Computed values

crystal	space group	system	functional	remark	result
ruthenium vacancy at the aluminum-terminated (001) face of Ru2Al3 in the Os2Al3 structure	-	ideal cut, lowest-energy termination	DFT (r2SCAN)	not checked against measurements; uses lower magnetic states in which it wasn't relaxed	E_f,eff (300 °C, stoichiometric bulk reference) 1.56 eV
surface vacancy V_Al on Al-terminated Al3Ti(101) (D0_22 structure)	-	ideal cut, lowest-energy termination	DFT-PBEsol	not checked against measurements	E_f,eff (300 °C, stoichiometric bulk reference) 0.36 eV
single gold atom adsorbed on the Al-terminated (001) facet of P21/m-structured AuAl	-	ideal cut, lowest-energy termination, cell with β = 92°	DFT-PBEsol	not checked against measurements; its lowest form is Al vacancy plus Al adatom plus Au adatom; this ideal face wouldn't be stable in equilibrium	E_f,eff (300 °C, stoichiometric bulk reference) 0.32 eV
Ti surface vacancy on Mn5Si3-structured Ti5Si3(10-11) with mixed Si–Ti termination	-	ideal cut, lowest-energy termination	DFT-PBEsol	not checked against measurements; uses lower magnetic states in which it wasn't relaxed	E_f,eff (300 °C, stoichiometric bulk reference) 0.34 eV
NbSi2	P6222	Nb on Si's site paired with one Si vacancy	RPBE	the same calculation in r2SCAN missed its lab check on diffusion in compounds	effective formation energy at 300 °C and exact stoichiometry 4.02 eV
TiSi2	Cmcm, orthorhombic	vacancy on the Ti sublattice (VTi)	DFT (r2SCAN)	this method missed its lab check on diffusion in compounds	effective formation energy at 300 °C and exact stoichiometry 0.90 eV
LaSi2	I4_1/amd, tetragonal	lanthanum-on-silicon-site plus silicon monovacancy pair	DFT-PBEsol	the same calculation in r2SCAN missed its lab check on diffusion in compounds	effective formation energy at 300 °C and exact stoichiometry 4.58 eV
Os2Al3	I4/mmm, tetragonal	osmium-on-aluminum-site plus aluminum monovacancy pair	RPBE	the same calculation in r2SCAN missed its lab check on diffusion in compounds; its lowest form is Os vacancy plus 2 × Os on Al's site; uses lower magnetic states in which it wasn't relaxed	effective formation energy at 300 °C and exact stoichiometry 2.69 eV
Hf2Si	I4/mcm, tetragonal	Si self-interstitial (Si_i)	RPBE	not checked against measurements	effective formation energy at 300 °C and exact stoichiometry 4.36 eV
Al2Y	Fd-3m	Al vacancy	DFT-PBEsol	the same calculation in r2SCAN missed its lab check on diffusion in compounds	effective formation energy at 300 °C and exact stoichiometry 1.65 eV
RuAl	Pm-3m, cubic	vacancy on the Al sublattice (VAl)	RPBE	the same calculation in r2SCAN missed its lab check on diffusion in compounds; its lowest form is Ru vacancy plus Ru on Al's site; uses lower magnetic states in which it wasn't relaxed	effective formation energy at 300 °C and exact stoichiometry 2.37 eV
Co vacancy on Si-terminated fluorite CoSi2(111)	-	ideal cut, lowest-energy termination	DFT-PBEsol	not checked against measurements; this ideal face wouldn't be stable in equilibrium	E_f,eff (300 °C, stoichiometric bulk reference) 0.15 eV
single Zr adatom on the Si-terminated (021) surface of C49-ZrSi2	-	ideal cut	DFT (r2SCAN)	not checked against measurements; a lower form of the defect may exist; uses lower magnetic states in which it wasn't relaxed; another, rearranged cut of this plane is lower; this ideal face wouldn't be stable in equilibrium	E_f,eff (300 °C, stoichiometric bulk reference) 1.99 eV
Rh2Si	Pnma, orthorhombic	vacancy on the Si sublattice (VSi)	DFT-PBEsol	the same calculation in r2SCAN missed its lab check on diffusion in compounds	effective formation energy at 300 °C and exact stoichiometry 1.71 eV
Zr2Si	I4/mcm, tetragonal	vacancy on the Zr sublattice (VZr)	RPBE	the same calculation in r2SCAN missed its lab check on diffusion in compounds	effective formation energy at 300 °C and exact stoichiometry 3.53 eV
Ta2Si	I4/mcm	interstitial Ta	RPBE	not checked against measurements; its lowest form is Ta on Si's site plus Si interstitial	effective formation energy at 300 °C and exact stoichiometry 6.94 eV; binding energy (positive = bound) for Ta on Si's site and Si interstitial 1.35 eV
Si_ad on Si-terminated NiSi(011) (MnP type)	-	ideal cut, lowest-energy termination	DFT (r2SCAN)	not checked against measurements	E_f,eff (300 °C, stoichiometric bulk reference) 0.16 eV
HfAl	Cmcm	Hf on Al's site paired with one Al vacancy	DFT (r2SCAN)	this method missed its lab check on diffusion in compounds; uses lower magnetic states in which it wasn't relaxed	effective formation energy at 300 °C and exact stoichiometry 3.38 eV
CuAl2	I4/mcm, tetragonal	vacancy on the Cu sublattice (VCu)	DFT (r2SCAN)	this method missed its lab check on diffusion in compounds	effective formation energy at 300 °C and exact stoichiometry 0.84 eV
Ni5Al3	Cmmm, orthorhombic	paired Ni and Al vacancies, with the a axis shorter than b	RPBE	the same calculation in r2SCAN missed its lab check on diffusion in compounds	effective formation energy at 300 °C and exact stoichiometry 2.27 eV
Si adatom on Si-terminated W5Si3-type W5Si3(110)	-	ideal cut	DFT-PBEsol	not checked against measurements; another, rearranged cut of this plane is lower	E_f,eff (300 °C, stoichiometric bulk reference) 1.04 eV
Lu adatom on Al-terminated L12 Al3Lu(110)	-	ideal cut, lowest-energy termination	DFT (r2SCAN)	not checked against measurements; its lowest form is Lu on Al's site plus Al adatom; uses lower magnetic states in which it wasn't relaxed; this ideal face wouldn't be stable in equilibrium	E_f,eff (300 °C, stoichiometric bulk reference) 0.83 eV
missing vanadium atom on the C40 VSi2(0001) surface terminated by a mixed silicon–vanadium layer	-	ideal cut	RPBE	not checked against measurements; uses lower magnetic states in which it wasn't relaxed; this ideal face wouldn't be stable in equilibrium	E_f,eff (300 °C, stoichiometric bulk reference) 0.04 eV
Rh adatom on CsCl-structured RhAl(210) with Al termination	-	ideal cut, lowest-energy termination	DFT (r2SCAN)	not checked against measurements; uses lower magnetic states in which it wasn't relaxed	E_f,eff (300 °C, stoichiometric bulk reference) 0.63 eV